(010) IrPTe surface (space group Pmn2₁), 9.8 Å thick film | DFT-HSE06 | calculated bandgap 0.00 eV
ScSbSe₂Te (space group Cm) | r²SCAN+rVV10 | formation energy per atom -0.99 eV/atom
yavapaiite-type HfBaP₂O₈, As substituting for P (As_P), 1 of 6 replaced | DFT-r2SCAN | calculated largest energy gap near the Fermi level 5.533 eV | calculated E_LUMO − E_HOMO 5.533 eV
(010) Al₂GaNiPd₂Hf₃ surface (space group Amm2), 6.1 Å thick film | r²SCAN+rVV10 | E_surf 2.38 J m⁻²
NaAl2TaO6 (space group R-3) | WC (remark: doubtful: it includes the strain energy of another functional's geometry) | formation energy per atom -2.72 eV/atom
TeS2 (space group C2), sheet, 1 layer | DFT (LDA) | ionization potential (IP) 5.86 eV
NiTa₃ (space group Pm3̄n), neutral Ni-site vacancy (V_Ni), nickel-rich, 32 atoms/cell | DFT-HSE06 (remark: doubtful: it includes the strain energy of another functional's geometry) | ΔEf 3.81 eV
perovskite rubidium copper trifluoride (space group I4/mcm) | DFT-r2SCAN | DOS within ~0.4 eV of EF 0.278 states/eV per atom | isotropic shear modulus μ (Hill approximation) 22.11 GPa | Young's modulus E in the Hill approximation 57.13 GPa | elastic constant C11 69.68 GPa | elastic constant C12 7.26 GPa | elastic constant C13 48.24 GPa
PdAu3In2 (space group C2/m), (001) surface, 8.9 Å film | PET-OMat-S (machine-learned potential) | E_surf 0.57 J m⁻²
InMo₃S₃ (space group P6₃/m), neutral native In interstitial (Inᵢ), 28-site supercell | PBE0-1/3 (remark: doubtful) | calculated E_LUMO − E_HOMO 0.000 eV | total magnetic moment per cell 0.000 μ_B | largest on-site spin moment 0.151 μ_B
Sr2AlGeAs (space group P21/m), (010) surface, 12.8 Å film | DFT-HSE06 | calculated bandgap 0.67 eV
Au5Ag, (10-10) film, about 9 Å thick ({11-20} on the underlying hexagonal axes), with Ni for the outermost Au | DFT-HSE06 (remark: doubtful) | work function φ 4.29 eV